DFT results

Compound & Space group & Case & Method & Remark & Result \\
\hline
α-quartz SiO$_{2}$ & - & $\mathrm{S_{O}}$–$\mathrm{S_{O}}$ pair, charge state +1, total spin 1/2, approximate point group C2 & DD-PBE0 on HSE06 geometries & - & integrated spin density summed over all O sites 0.08 electrons; integrated spin density summed over all S sites 0.90 electrons; integrated spin density summed over all Si sites 0.02 electrons \\
hydroxylated monoclinic HfO2(001), with 7.6 bridging OH per nm² & - & Si atom (in Cl5Si2; bonded to 2 Cl and Si, and to 3 O of the surface) of the adsorbed product of the step O-H* + Si2Cl6 → O-Si(SiCl3)Cl2* + HCl (SiCl3 = trichlorosilyl), coverage 0.95 per nm² & r2SCAN ΔSCF on r2SCAN+rVV10 geometries & not checked against measurements; the product may have lower forms & ΔE$_{B}$(Si 2p3/2) relative to Si coordinated by 3 Cl and one Si in Si$_{2}$Cl$_{6}$ gas -1.98 eV; initial-state contribution to the Si 2p3/2 core-level shift relative to Si bonded to 3 Cl and Si in gas-phase Si$_{2}$Cl$_{6}$ -0.80 eV; core-hole screening contribution to the Si 2p3/2 binding energy shift with respect to Si bound to 3 Cl and another Si in gaseous Si$_{2}$Cl$_{6}$ -1.18 eV \\
TiC & Fm-3m & O migration by the interstitial mechanism, at rest O takes a site of C and pushes that atom out, under 1 bar each of H2O and H2, as if the solution stayed dilute and no compound formed & r2SCAN + harmonic transition-state theory & not checked against measurements; a lower path may have been missed & log10 permeability in atoms/(m·s) at 100 °C -53.8; log10 permeability in atoms/(m·s) at 400 °C -21.0; log10 permeability in atoms/(m·s) at 800 °C -5.6 \\
hydroxylated (0001) surface of α-Al$_{2}$O$_{3}$ with a bridging OH density of 15.3 nm⁻² & - & C atom (in a molecule with no bond to the surface; bonded to 3 H and C; one of 4 alike) of intact adsorbed Hf(NEtMe)4, surface concentration Γ = 0.73 nm⁻² & PBEsol ΔSCF on r2SCAN+rVV10 geometries & its lab check passed, but had no case like this & BE(C 1s) relative to E$_{vac}$ of the surface prior to adsorption (single-line experimental calibration) 289.71 eV \\
amorphous Ga-Zn oxide (Ga:Zn = 1:2) & - & Zn atom (bonded to 4 O; 3.96 Å from the defect) at an O vacancy with one H 4.0 Å away (charge -1; as H on metal; the missing O was bonded to 1 Ga and 2 Zn; the metals nearest to the vacant site are Zn at 1.4 Å, Zn at 1.7 Å, Ga at 2.1 Å, Ga at 3.1 Å and Zn at 3.2 Å) & HSE06 on r2SCAN geometries & such values missed their lab check; a learned potential made the glass; metals trap two of the electrons, and in HSE06 such forms are almost never as stable as charge +1 & nuclear quadrupole coupling constant C_Q of ⁶⁷Zn 25.3 MHz \\
4H-SiC & P63mc & Mg on Si's site next to interstitial F, in its lowest form at each charge & DD-r2SCAN & the spin is unsure; not checked against measurements & charge-state +1 relaxation volume, Fermi level pinned to the valence band edge 15.0 Å3; Ω$_{rel}$ for q = +1 with E$_{F}$ at the conduction-band minimum 15.5 Å3; strain derivative of the defect formation energy, dE_f/dε, for biaxial tension in the (001) plane, q = +1, E$_{F}$ at the VBM -343 meV/%; lowest slope of formation energy vs. tensile strain among defect orientations, uniaxial stress along [100], charge +1, Fermi level at the valence band maximum -137 meV/%; maximum strain derivative of the defect formation energy over orientations, uniaxial tension along [100], charge state +1, Fermi level at the VBM -137 meV/% \\
product complex (PC) for the ligand exchange RuHCl(CO)$_{3}$(g) + AlH$_{3}$(g) → RuH$_{2}$(CO)$_{3}$(g) + AlH$_{2}$Cl(g) & - & spin singlet & ωB97X-D3(BJ) & - & Al-Cl bond distance (bond that forms during the reaction) 2.11 Å; Al-Cl MBO (bond formed on reaction) 1.14 \\
[MoO(C$_{6}$H$_{5}$O$_{7}$)(H$_{2}$O)$_{2}$] species in an aqueous medium & - & distorted octahedral, doublet, ligand bound by 1 alcohol O and 2 carboxyl O, protonated at carboxyl O; ligand, in any protonation state: citrate & B3LYP-D4/C-PCM with no outer waters & - & bond length between molybdenum and the ligand's alcohol O 1.903 Å; min. Mo–O bond length (ligand carboxyl O) 2.014 Å; longest bond distance between Mo and a carboxyl O of the ligand 2.168 Å; d(Mo–O$_{oxo}$) 1.685 Å; distance from Mo to the nearest coordinated water oxygen 2.148 Å; d$_{max}$(Mo–OH2) 2.181 Å \\
bare Al(111) slab & - & C atom (bonded to H and 2 C, and to Al of the surface) of intact adsorbed CoCp(CO)2, surface concentration Γ = 0.91 nm⁻² & PBEsol ΔSCF on r2SCAN+rVV10 geometries & not checked against measurements; partly dissociated, with a bond stretched by over 18% & core-level C 1s binding-energy shift (relative to C bonded to H, 2 C and Co in gaseous CoCp(CO)2, after adding the adsorbate-free surface's work function) -3.10 eV \\
SiF$_{2}$/HfSi(210) adsorption system (Si-terminated surface, crystal axes chosen so that b < c < a) & - & - & r2SCAN+rVV10//rev-vdW-DF2 & the same calculation in rev-vdW-DF2 missed its lab check on binding energies & adsorption Gibbs free energy ΔG$_{ads}$(T, p) at T = 200 °C and p = 10 Pa, harmonic approximation -0.93 eV; adsorption Gibbs free energy ΔG$_{ads}$(T, p) at T = 300 °C and p = 10 Pa, harmonic approximation -0.68 eV; adsorption Gibbs free energy ΔG$_{ads}$(T, p) at T = 400 °C and p = 10 Pa, harmonic approximation -0.42 eV \\
amorphous indium gallium oxide with an atomic In:Ga ratio of 3:1 & - & O atom (bonded to 2 In and 1 Ga; 3.39 Å from the defect) at interstitial H (charge -1; as a hydroxyl; nearest metals In at 2.6 Å, In at 2.6 Å, In at 3.0 Å, In at 3.0 Å and Ga at 3.2 Å) & r²SCAN & such values missed their lab check; a learned potential made the glass; it may ionize in a larger cell; metals trap two of the electrons, and in HSE06 such forms are almost never as stable as charge +1; includes a lasting rearrangement of the glass & ¹⁷O QCC (C_Q) 5.72 MHz; quadrupolar asymmetry 0.09 \\
Si$_{2}$CN$_{4}$ & No. 41 & $\mathrm{W_{C}}$ & HSE & a charge may not be stable; a further charge may be stable; the carriers may be the host's own & lowest stable charge state -4 e \\
aqueous conversion of [TeF2(OH)3]⁻ (distorted square pyramidal, singlet) to [TeOF2(OH)]⁻ (seesaw, singlet) & - & any H2O consumed or released counted as liquid water & PBE0-D3(BJ)/SMD//B3LYP-D4 with no outer waters & not checked against measurements & ΔG⦵ at 25 °C -19.7 kJ/mol \\
gaseous Ga2(C7H10F6NO2)2(Me)4 in the saturated vapor over solid Ga2(C7H10F6NO2)2(Me)4 (C7H10F6NO2 has SMILES COCCNCC([O-])(C(F)(F)F)C(F)(F)F) & - & molecular solid, P21/c, 2 f.u. per primitive cell, assumed isostructural with the indium analogue & r2SCAN+rVV10//rev-vdW-DF2 & the same calculation in rev-vdW-DF2 missed its lab check on differences between like compounds; melting and decomposition are ignored; the molecule's bonds changed as the crystal relaxed, so its structure may be wrong; the molecule's bonding changes as it leaves the crystal & amount fraction at the temperature at which the equilibrium vapour pressure is 1 Torr 1.3e-07 \\
fluorine-passivated wurtzite ZnO(10$\bar{1}$0) with 11.9 fluorine atoms per nm² & - & ligand transfer F* + CH3COCl → Cl* + CH3COF, which hands Cl to a top Zn atom (originally bonded to 4 F and 1 O), 1.34 nm² surface cell & RPBE//r2SCAN+rVV10 & not checked against measurements; the surface is metastable, as it has a lower form & reaction energy at infinite separation of both reactants and products -0.53 eV; reaction energy to the adsorbed products, referenced to the separated reactants, excluding desorption -0.13 eV; product desorption energy -0.40 eV \\
fcc Cu Σ5 (310)[001] symmetric tilt GB with C on an interstitial site & - & one C atom per 0.20 nm² of GB area, tension normal to the GB at 0 K, lateral lattice parameters fixed, 40-site bicrystal, minimum width 3.6 Å, GB spacing 12 Å, strain relative to the length of the clean bicrystal & r²SCAN & - & Cu–Cu separation of the most stretched neighbour pair at the critical strain (peak stress) 4.19 Å; largest inscribed-sphere radius at maximum stress, to the nearest nucleus 2.3 Å; largest in-plane relative displacement of adjacent atoms at the maximum stress 0.6 Å \\
In vacancy with 2 added H atoms near the amorphous HfO$_{2}$/amorphous In$_{2}$O$_{3}$ interface & - & a-In$_{2}$O$_{3}$ side of interface 1, d = 3.0 Å & HSE & one site in one model; one charge is only metastable; the glass itself may hold the carrier; includes a wider rearrangement of the stack; this method missed its lab check & thermodynamic charge-state transition energy (+1/0) measured from the valence band top of amorphous In$_{2}$O$_{3}$ 2.80 eV \\
the reaction Rh(CH2CHCH2)(CO)2* → Rh(CH2CHCH2)(CO)* + CO* on Si-terminated MnP-type RhSi(011) (axes b < a < c) precovered with 3.8 CH2CHCH2 per nm² & - & 1.58 nm² cell & rev-vdW-DF2 & this method missed its lab check on clean surfaces' barriers; the layer has a lower arrangement that the search missed; the layer rearranges into a higher form than its reference, and a lower one may exist; the clean surface's value is doubtful & coverage-induced shift of the transition-state energy from its clean-surface value, both relative to the gas phase 0.93 eV \\
2×1-reconstructed Si(100) slab with both atoms of every dimer singly H-terminated & - & surface Si atom (bonded to H and 2 Si, and to O of the adsorbate; 0.1 Å above the adsorbate-free surface's top heavy atom) beside intact adsorbed OH, surface concentration Γ = 0.85 nm⁻² & r2SCAN+rVV10 & a bond of the surface opens & interatomic distance between bonded Si and H atoms 1.50 Å; shortest Si–Si bond 2.35 Å; longest Si–Si bond length 2.36 Å; distance from surface Si to the bonded O atom of the adsorbate 1.66 Å \\
HfO$_{2}$ (polar orthorhombic Pca2₁) doped with Lu on 6.25% of the cation sublattice and charge-balanced by vacancies on 1.56% of O sites & - & film constrained in plane to the (111) net of the polar phase, biaxially strained by -2%, own lowest-energy orientation, alloy modeled by one Hf$_{30}$Lu$_{2}$O$_{63}$ SQS & r2SCAN+rVV10 & not checked against measurements & smallest pseudocubic lattice constant 5.003 Å; b$_{pc}$ (a$_{pc}$ ≤ b$_{pc}$ ≤ c$_{pc}$) 5.035 Å; longest pseudocubic lattice parameter 5.190 Å \\
adsorbed NH$_{2}$NH on Me-amd-precovered (2.5 nm⁻²) Ir(111) & - & 1.61 nm² cell, Me-amd: N,N'-dimethylacetamidinate & RPBE//rev-vdW-DF2 & the same calculation in rev-vdW-DF2 missed its lab check on clean surfaces; the clean surface's cell may differ in width & change in adsorbate binding energy from the clean surface (positive = weakened, negative = strengthened) 0.59 eV \\
clean InAs(001) with the β2(2×4) reconstruction & - & reaction AsH3(g) → AsH2* + H* (dissociative adsorption; AsH2 goes to the In atom and H to the As atom) at a threefold atom at the trench's edge and the dimer atom that it bears (bare In and bare As), 2.96 nm² surface cell & r2SCAN+rVV10 & this method missed its lab check on barriers & activation energy with respect to the adsorbed reactant 1.01 eV; TS energy vs. separated reactants 0.44 eV; activation energy of the reverse reaction 1.29 eV \\
Mo & No. 229 & self-supporting film (orientation (111), thickness 1.18 nm), slab of 13 atomic layers, ordered Cl adlayer (5.8 atoms/nm²) on the top surface, 300 K, transport along [10$\bar{1}$] & r²SCAN & not checked against measurements & ballistic conductance per unit width 6.33 G₀/nm; area-specific ballistic conductance G$_{bal}$/A 0.414 ×10¹⁵ S/m²; ballistic conductance per area normalized to the bulk value 0.360; conductivity ratio σ/σ$_{bulk}$ assuming equal, constant relaxation times 0.111; ballistic conductance relative to the clean film along the same crystal direction 0.873 \\
MgF2(110) & - & ligand transfer F* + AlCl(CH3)2 → Cl* + AlF(CH3)2, which hands Cl to a top Mg atom (originally bonded to 5 F), 1.58 nm² cell & rev-vdW-DF2//r2SCAN+rVV10 & not checked against measurements & adsorption energy before reaction (negative if bound) -1.68 eV \\